Mg substituting for Ge or Si at the interface of Ge grown on Si0.25Ge0.75(001), 1.59×10¹⁴/cm² by hybrid DFT (HSE06) (remark: the alloy is an ordered stand-in) -> site energy when replacing silicon in the interior of Si0.25Ge0.75, with the main interface site taken as zero 0.18 eV, energy change on moving the impurity from the main interface site to a substitutional site in the first germanium atomic layer 0.01 eV, energy difference ΔE (substitutional site in the 2nd Ge atomic plane minus main interfacial site) 0.00 eV, energy change on moving the impurity from the main interface site to a substitutional site in the germanium interior -0.03 eV
nickel(111)/1L platinum ditelluride by r2SCAN+rVV10 -> rigid work of separation 1.632 J/m2, vertical distance between the monolayer and the surface 2.287 Å, contact work function 5.081 eV, VL shift on addition of the two-dimensional layer -0.361 eV
InGaN2(010) [wurtzite (10-10)] with a silica(110) (I-42d) overlayer by r2SCAN+rVV10 with HSE06 band edges -> VBM of SiO2 relative to InGaN2 -2.97 eV, CBM of SiO2 relative to InGaN2 3.27 eV
copper germanium telluride (010) on top of AlInAs2(100) [zincblende (110)] by r2SCAN+rVV10 (remark: this method failed a lab check: work of separation) -> ideal work of separation 1.24 J/m2
zirconium silicate (100) with a red lead (110) overlayer by r2SCAN+rVV10 with HSE06 band edges -> VBM of Pb3O4 relative to ZrSiO4 2.00 eV, CBM of Pb3O4 relative to ZrSiO4 -2.75 eV
arsenic pentoxide (100) with a strontium fluoride (110) overlayer by r2SCAN+rVV10 with HSE06 band edges -> VBM of SrF2 relative to As2O5 -0.38 eV, CBM of SrF2 relative to As2O5 4.90 eV
a-Ga0.9Sn0.1O1.55 on a 4H-SiC substrate by dielectric-dependent PBE0 (remark: a learned potential made the glass) -> calculated insulator band gap 4.338 eV
a-HfO2–MoPt interface by DFT (r2SCAN) (remark: a learned potential made the glass; this method failed a lab check: effective work function on HfO₂) -> Φ_m,eff 4.248 eV
yttrium monosilicide on a silicon(111) substrate, with S segregation by r2SCAN with HSE06 band edges (remark: this method failed its lab check) -> φ_Bn 0.61 eV, φ_Bp 0.51 eV
P63mc CdS(11-20) on P63/mmc BN(0001) by r2SCAN+rVV10 -> ideal work of separation 0.25 J/m2, shortest nearest-neighbour distance across the interface 3.28 Å, interface dipole potential 0.28 eV
titanium nitride (100)/ruthenium ditelluride (100) Schottky contact by r2SCAN+rVV10 with HSE06 band edges (remark: this method failed a lab check: a barrier's change between two metals on one substrate) -> φ_Bn -0.35 eV, φ_Bp 1.05 eV
aluminum antimonide (110) with a copper aluminum ditelluride (110) overlayer by r2SCAN+rVV10 (remark: this method missed its lab check) -> CBM of CuAlTe2 relative to AlSb 0.28 eV
film of chromium(110) on bismuth oxide (010) by r2SCAN+rVV10 with HSE06 band edges (remark: the interface didn't stay intact) -> φ_Bn 1.04 eV
aluminum occupying the germanium site at the interface of GeO2 grown on (111)-oriented germanium, 1.79×10¹⁴/cm² by hybrid DFT (HSE06) (remark: a nearly equal site gives another shift; energies inside the insulator are largely the cost of charging the slab; an idealized interface; this method failed its lab check) -> energy change on moving the impurity from the main interface site to a substitutional site in the germanium interior 2.85 eV, substitutional site energy on the Ge site at the interface, relative to the main interface site 0.00 eV
dimolybdenum boride on a 6H-SiC(000-1) substrate by DFT (r2SCAN) -> interfacial energy per unit area (γ_int) 2.50 J/m2
P4/mmm CoPt(100) on F-43m AlP(110) by r2SCAN+rVV10 -> shortest nearest-neighbour distance across the interface 2.27 Å, interface dipole potential -0.28 eV